Calculated properties

GaN(10-10), with one F on each top Ga and one H on each top N, band of the bend of NH bonded to three Ga (12 modes per cell), 1.0 nm² supercell | r2SCAN+rVV10 (remark: not checked against measurements) | infrared intensity per cell for polarization perpendicular to the surface 11 km/mol
gas-phase ion-pair formation e⁻ + GeMe(OH) → Ge(OH)⁺ + CH3⁻ + e⁻ | ωB97M-V//ωB97X-D3(BJ) (remark: not checked against measurements) | thermochemical onset at 0 K 9.50 eV
gas-phase reaction Ru(C2H5)Cp(CO)2 + cyclo[OSiH2OSiH2OSiH2OSiH2] → Ru(OSiH2OSiH2OSiH2OSiH2CH2CH3)Cp(CO)2, second reactant: a molecular model of a siloxane ring of four Si; surface modeled: silica | r2SCAN-D4//ωB97X-D3(BJ) (remark: not checked against measurements) | ΔHr(T = 298 K) 92.3 kJ mol⁻¹
a-HfO2 with a surface OH coverage of 6.7 per nm², reaction [C5H7O2]* + Ru(tmm)(CO)3 → [C5H7O2]Ru(tmm)(CO)2* + CO (Ru(tmm)(CO)3 = tricarbonyl(trimethylenemethane)ruthenium) at a full inhibitor layer of acetylacetone (enol) (bound by Hacac + OH* → C5H7O2* + H2O; 3.3 per nm²), less one molecule per cell,, supercell area 1.19 nm², p_gas = 10 Pa | transition-state theory on ωB97M-V//r2SCAN+rVV10 (remark: not checked against measurements; an unconfirmed saddle; one patch of a glass that a learned potential made; with estimated vibrations) | Arrhenius activation energy at 250 °C, relative to the adsorbed state 2.04 eV | log10 of the rate constant from the adsorbed state in s⁻¹ at 250 °C -6.4 | log10 of the reverse rate constant in s⁻¹ at 250 °C 4.4 | log10 of the fraction of impinging molecules that react at 250 °C -19.5
amorphous In-Ga-Zn oxide (In:Ga:Zn = 5:1:6), Ga atom (bonded to 5 O at 1.86 to 2.14 Å), defect-free, quenched sample 2 | r2SCAN with semicore states (remark: such values missed their lab check; a learned potential made the glass) | ⁷¹Ga NMR quadrupolar coupling parameter C_Q -24.9 MHz
O-loss channel forming SCl2⁻ in DEA to gaseous SOCl2 | ωB97M-V//ωB97X-D3(BJ) (remark: not checked against measurements) | thermochemical onset at 0 K 2.36 eV
gas-phase reaction Al(N(CH3)2)2(MeCp) → AlH(N(CH3)2)(MeCp) + CH3NCH2 | PBE0-D3(BJ) | imaginary frequency of the transition state (magnitude) 460 cm⁻¹ | transition-state C–H bond length for the bond being broken 1.86 Å | transition-state Al–N bond length for the bond being broken 1.988 Å | length of the forming Al-H bond in the transition state 1.709 Å
otherwise H-terminated Si(001)-(2×1), reaction SiHCl3(g) → SiCl3* + H* (dissociative adsorption) at neighbouring atoms of two dimers in one row (bare Si and bare Si), surface cell area 2.36 nm² | r2SCAN+rVV10 (remark: this method missed its lab check on barriers) | energy barrier measured from the adsorbed state 0.13 eV | saddle-point energy relative to the separated reactants -0.23 eV | reverse barrier height Eb,rev 2.42 eV | ΔE‡_overall, largest rise from any state to a subsequent one 0.13 eV
a-Al2O3 with a surface OH coverage of 7.2 per nm², reaction O-H* + Hf(NMe2)4 → O-Hf(NMe2)3* + HNMe2 (Hf(NMe2)4 = tetrakis(dimethylamido)hafnium) at a full inhibitor layer of aniline (bound by aniline + OH* → C6H6N* + H2O; 4.5 per nm²), 1.11 nm² surface unit cell | optB88-vdW//r2SCAN+rVV10 (remark: not checked against measurements; from a constrained structure, not a true saddle; one patch of a glass that a learned potential made; the slab has a lower form) | ETS − E(separated reactants) 9.47 eV | reaction barrier from the adsorbed state 10.42 eV
non-crystalline Ga-Zn oxide of metal composition Ga:Zn = 1:2, O atom (bonded to 1 Ga and 3 Zn; 3.92 Å from the defect) at an O vacancy holding one H (charge +1; as H on metal; the missing O was bonded to 2 Ga and 1 Zn; nearest metals Ga at 1.7 Å, Zn at 2.9 Å, Ga at 3.0 Å, Zn at 3.4 Å and Zn at 3.4 Å) | HSE06 on r2SCAN geometries (remark: such values missed their lab check; a learned potential made the glass) | ¹⁷O NMR quadrupolar coupling parameter C_Q -2.80 MHz
cyclo[CH2CH2CH2CH2CH]_ads → cyclo[CH2CH2CH2CHCH]_ads + H_ads at the cobalt (0001) surface | optB88-vdW//rev-vdW-DF2 (remark: not checked against measurements) | ΔE_rxn (species adsorbed separately) -0.36 eV
cyclo[C(CCHO)CCHCHCH]_ads → cyclo[C(CCO)CCHCHCH]_ads + H_ads at the rhodium (211) surface | harmonic transition-state theory on r2SCAN+rVV10//rev-vdW-DF2 (remark: the same calculation in rev-vdW-DF2 missed its lab check on barriers; the slab's lower magnetic state isn't used) | log10 kf(200 °C) in s⁻¹ 7.3 | log10 kf(300 °C) in s⁻¹ 8.4 | log10 kf(400 °C) in s⁻¹ 9.2 | log10(k_rev/s⁻¹) at 300 °C, per site at unit coverages 5.9
non-crystalline In-Ga oxide of metal composition In:Ga = 3:1, O atom (of those within 4 Å) whose 1s level changes most at interstitial H (charge -1) | HSE06 ΔSCF on r2SCAN geometries (remark: not checked against measurements; a learned potential made the glass; some sites aren't minima in HSE06; some sites include a lasting rearrangement of the glass; most sites probably have a lower form) | intersite spread in the chemical shift of the O 1s photoelectron binding energy (1σ, 16 sites) 0.38 eV
gaseous SiPhCl2, name: dichloro(phenyl)silicon | ωB97M-V without VV10//ωB97X-D3(BJ) | dipole moment μ 2.52 D
titanium at the coincidence-lattice interface of rhodium (111) with the tantalum-terminated (0001) face of WC-type TaN, 1.00 nm² of interface per solute atom, surface cell ratio 16:13, relative rotation 13.9°, residual TaN strain 1.5% / 1.5% | r²SCAN (remark: this method missed its lab check; an idealized interface, with no sites tried inside the TaN; the host has moments that may be an artifact; the conductor would break within itself first) | Rice-Wang change in cleavage work per impurity atom (negative when embrittling), impurity left on the TaN side of the cleaved interface 2.00 eV | W_sep(segregated) − W_sep(clean) per unit area, solute on the TaN fracture surface 0.32 J m-2
zinc-blende BP (F-43m, no. 216), As interstitial defect (As_i), defect charge -1, concentration 1e20 cm⁻³, carrier-phonon scattering not included | PBEsol (partly with r2SCAN force constants) + T-matrix and Boltzmann transport (remark: the same calculation in r2SCAN missed its lab check on dopants that give free carriers; from a small supercell, whose images affect the defect strongly) | drop in κ_lat at T = 300 K 74 % | thermal resistivity increment ΔW (300 K) 5.8 m K/kW